| compound | symmetry | system | functional | remark | result |
|---|---|---|---|---|---|
| Ga-Zn-O in the amorphous phase (Ga:Zn at. ratio 1:5) | - | O atom (bonded to 2 Ga and 1 Zn at 1.84 to 1.95 Å), sample 5, generated by quenching, no defect introduced | LAK on r²SCAN geometries | such values missed their lab check; a learned potential made the glass | oxygen-17 quadrupolar coupling C_Q 3.78 MHz |
| the gas-phase ion-pair formation e⁻ + Hf(OMe)4(PMe3) → Hf(OMe)3(PMe3)⁺ + OCH3⁻ + e⁻ | - | - | r²SCAN-D4//ωB97X-D3(BJ) | not checked against measurements | thermodynamic threshold energy at 0 K 7.31 eV |
| titanium (Ti) | P63/mmc | Li solute | optB86b-vdW on r²SCAN geometries | the same calculation in r2SCAN missed its lab check on differences between solutes; this route is in doubt | equilibrium vacancy-mechanism diffusion activation energy Q, measured from its lowest-energy site 2.58 eV |
| pristine Pt(111) | - | O atom (bonded to C, and to Pt of the surface; accepting an H bond from O) of intact adsorbed hexafluoroacetylacetone (enol), coverage = 0.94/nm2 | r²SCAN+rVV10 | - | O–C bond length 1.36 Å; length of the O-Pt bond to the substrate 2.09 Å; acceptor···H separation in the H bond accepted from O–H 1.65 Å; height above the topmost non-hydrogen atom of the adsorbate-free surface 2.0 Å |
| Ga-Zn-O in the amorphous phase (Ga:Zn at. ratio 2:1) | - | Ga atom (bonded to 4 O; 3.64 Å from the defect) at an O vacancy holding two H (charge 0; as two H on metals; the missing O was bonded to 3 Ga; nearest metals Ga at 1.8 Å, Ga at 2.1 Å, Ga at 2.2 Å, Zn at 3.4 Å and Ga at 3.5 Å) | DFT-r2SCAN | such values missed their lab check; a learned potential made the glass; the sign means little, as η is near 1 | C_Q(⁷¹Ga) 20.1 MHz; EFG asymmetry parameter η 0.91 |
| platinum dialuminide (PtAl2) | Fm-3m | indium atom occupying a platinum lattice site (InPt) | DFT-r2SCAN | - | QTAIM atomic charge q(In) -2.14 e; local magnetic moment on In 0 μB; relaxation volume 11.7 Å³; shortest In-Al interatomic distance 2.74 Å |
| reaction Co(tmeda)(C2H5)Cl* → Co(tmeda)(C2H4)Cl* + H* on Co(0001) | - | tmeda: tetramethylethylenediamine | rev-vdW-DF2 | the barrier may be far too high, as the path may not begin at the reactant's lowest pose; further bonds break past the saddle | C-H bond length in the transition state (breaking bond) 1.59 Å; ν‡ (magnitude of the imaginary frequency, fixed slab) 928 cm^-1; net adsorbate charge at the transition state from Bader analysis -0.17 e; ZPE correction to the forward barrier -0.09 eV |
| the (101)[010] symmetric tilt grain boundary in C11b MoSi2 | - | pulled along its normal at 0 K with the lateral lattice held, 30-site bicrystal 3.2 Å across at its narrowest with boundaries 15 Å apart, 450 eV cutoff, strain counted from the clean bicrystal's length, tension positive | DFT-r2SCAN | not fully relaxed | normal stress at 17.25% strain 26.7 GPa; normal stress at 18% strain 28.0 GPa |
| (K, Ta) co-doped Ruddlesden-Popper Sr5Ti4O13 (2 K on Sr sites and 2 Ta on Ti sites per 2 formula units) | - | most stable ordering found, fully relaxed to zero stress, space group C2, a ≤ b in the undistorted Ruddlesden-Popper cell | DFT (LDA) | not checked against measurements; includes local shifts around the defects | average polar displacement of Ti along a 0.000 Å; site-averaged Ti polar displacement δb 0.000 Å; site-averaged Ti polar displacement δc 0.003 Å |
| Si(100)-(2×1), with one F on each dimer atom | - | one impact of a neutral 25 eV Kr atom, incident along the normal, on a line that passes 1.31 Å from Si 2.5 Å below the top and 0.63 Å from Si 3.9 Å below the top, slab at 0 K, depths below the host's highest atom, negative above it | r²SCAN molecular dynamics | one trajectory, not a mean | potential energy change at 54.2 fs 2.62 eV; potential energy change at 63.8 fs 5.65 eV; potential energy change at 76.8 fs 10.27 eV; potential energy change at 105.2 fs 14.54 eV; potential energy change at 258.2 fs 17.23 eV; potential energy change at 468.2 fs 13.38 eV |
| In-Ga-Zn oxide (amorphous, 10:1:1 metal atomic ratio) | - | Ga atom (with a share of the trapped electrons; neighbours O at 1.89, 1.94, 1.98 and 2.06 Å; nearest metal In at 2.71 Å; 2.72 Å from the defect) at an O vacancy holding one H (charge -1; as H on metal; the missing O was bonded to 4 In; nearest metals In at 2.0 Å, In at 2.5 Å, In at 2.5 Å, Ga at 2.7 Å and In at 3.2 Å) | r²SCAN ΔSCF | not checked against measurements; a learned potential made the glass; it may ionize in a larger cell; metals trap two of the electrons, and in HSE06 such forms are almost never as stable as charge +1; includes a lasting rearrangement of the glass; without the cell's charged background, about 0.2 eV higher per unit of positive charge | Ga 2p binding energy relative to the average for gallium in the defect-free film -0.38 eV |
| reaction MoCp(CO)2(NO)* → Mo(cyclo[CCHCHCHCH])(CO)2(NO)* + H* on Mo(110) precovered with 9.1 NH per nm² | - | surface cell area 1.75 nm² | r²SCAN+rVV10//rev-vdW-DF2 | the same calculation in rev-vdW-DF2 missed its lab check on clean surfaces' barriers; the layer has a lower arrangement that the search missed; the barrier may be too high, as the path starts above the reactants' lowest state | ETS − EIS, with the adsorbed reactant as initial state 2.29 eV; saddle-point energy with respect to the gaseous reactant -3.64 eV; ETS(covered) − ETS(clean), both relative to the gas phase 1.07 eV |
| free sheet of graphene | - | one impact of a neutral 5 eV F atom, incident along the normal, aimed at a point 0.1 Å from the highest C atom, on a line that passes 0.10 Å from C at the top and 1.36 Å from C at the top, slab at 0 K, depths below the host's highest atom, negative above it | r²SCAN molecular dynamics | the total energy wasn't well conserved; one trajectory, not a mean | E_kin of the slab at 1.1 fs 0.00 eV; E_kin of the slab at 8.9 fs 0.01 eV; E_kin of the slab at 16.7 fs 0.11 eV; E_kin of the slab at 24.7 fs 1.36 eV; E_kin of the slab at 32.6 fs 3.91 eV; E_kin of the slab at 53 fs 2.57 eV |
| Al(MeCp)I adsorbed on Al-terminated D023-ZrAl3(110) | - | - | RPBE//rev-vdW-DF2 | the same calculation in rev-vdW-DF2 missed its lab check; some starts fell apart, so it may be short-lived | formation energy referenced to solid Al and gas-phase CH4, HI and H2 5.48 eV |
| In-Ga-O in the amorphous phase (In:Ga at. ratio 1:2) | - | O atom (bonded to 1 In and 2 Ga at 1.86 to 2.06 Å), sample 4, generated by quenching, no defect introduced | r²SCAN with semicore states | such values missed their lab check; a learned potential made the glass | oxygen-17 quadrupolar coupling C_Q 4.49 MHz |
| tungsten diselenide (WSe2) | - | primary Se recoil, polytype 2H, knock-on atom with 3 bonds to W, 150-atom box at 0 K, r2SCAN+rVV10 cell parameters, knock-on direction roughly 3° from [000-1] and 128° away from heading toward a bonded neighbor, W atom 4.9 Å ahead lying 0.2 Å off the launch axis, initial kinetic energy 46.9 eV, one simulation | DFT-r2SCAN | not checked against measurements | max. PE over trajectory frames (perfect lattice taken as zero) 34.02 eV |
| the reaction CH2CCC* → CH2C* + C2* on Co/Si-terminated CoSi2(110) | - | - | rev-vdW-DF2 | not checked against measurements | ΔEr (each adsorbed species calculated separately) 0.79 eV |
| (2×1) Ge(100) with one chlorine atom chemisorbed on each atom of the surface dimers | - | etch step (*Ge)2(*GeCl)GeCl + H2O(g) → (*Ge)2GeCl(OH) + *GeHCl (H2O breaking the Ge-Ge dimer bond), 1.28 nm² surface cell | HSE06-D3(BJ)//r²SCAN+rVV10 with a ωB97M-V cluster correction | not checked against measurements | energy of adsorption before reaction (negative = favourable) -0.53 eV |
| single Pt adatom on the Ir(100) surface | - | - | transition-state theory on PBEsol with r²SCAN+rVV10's prefactor | the same calculation in r2SCAN+rVV10 missed its lab check on barriers | rate constant k_hop(25 °C) per path, easiest direction 1.6e-06 s⁻¹; rate constant k_hop(100 °C) per path, easiest direction 0.0069 s⁻¹; rate constant k_hop(250 °C) per path, easiest direction 98 s⁻¹; rate constant k_hop(400 °C) per path, easiest direction 20000 s⁻¹ |
| α-cristobalite SiO2(101) with 4.9 single silanols per nm² | - | reaction O-SiH2I* + N2O → O-SiHI(OH)* + N2 (oxidant's insertion; following O-H* + SiH2I2 → O-SiH2I* + HI; the grafted Si is bonded to one O of the surface), 1.63 nm² cell | transition-state theory on HSE06-D3(BJ)//r²SCAN+rVV10 with a CCSD(T) cluster correction | not checked against measurements | base-10 logarithm of the forward reaction rate (s⁻¹ per vacant site) for the gaseous reactant at 1 Torr and 100 °C -19.9; base-10 logarithm of the forward reaction rate (s⁻¹ per vacant site) for the gaseous reactant at 1 Torr and 200 °C -15.0; base-10 logarithm of the forward reaction rate (s⁻¹ per vacant site) for the gaseous reactant at 1 Torr and 300 °C -11.8; base-10 logarithm of the forward reaction rate (s⁻¹ per vacant site) for the gaseous reactant at 1 Torr and 400 °C -9.5; log_10 k(100 °C) for barrier crossing by the adsorbed reactant (k in s⁻¹) -14.1; log_10 k(200 °C) for barrier crossing by the adsorbed reactant (k in s⁻¹) -8.5 |
| copper dialuminide (CuAl2) | I4/mcm | random distribution of Sn on the Al sublattice, c = 6.2/100 per lattice site, or 9% relative to Al sites only | LDA on PBEsol geometries | - | DOS at EF 0.32 states/(eV atom) |
| ferroelectric Pca2_1 HfO2(001) film sandwiched between Ti-terminated TiN(111) electrodes under short-circuit conditions | - | 8 cation planes thick, rock-salt TiN strained to fit the film, abrupt single-domain model, polarization counted from cubic fluorite, with 1 O added for each outermost cation at its top interface, polarized toward the top interface | LDA on r²SCAN+rVV10 geometries | not checked against measurements | Ez in the film (+z along the out-of-plane polarization) -1.0 MV/cm |
| Ga-Zn-O in the amorphous phase (Ga:Zn at. ratio 1:2) | - | Ga atom (bonded to 4 O at 1.82 to 1.85 Å), sample 6, generated by quenching, no defect introduced | LAK on r²SCAN geometries | such values missed their lab check; a learned potential made the glass; the sign means little, as η is near 1 | C_Q(⁷¹Ga) 10.7 MHz |
| Al(CH3)F* → Al(CH3)* + F* on Al/Ru-terminated RuAl(110) | - | - | r²SCAN+rVV10//rev-vdW-DF2 | this method puts whole depositions too far uphill; the slab's lower magnetic state isn't used | ΔEr (each adsorbed species calculated separately) 0.60 eV |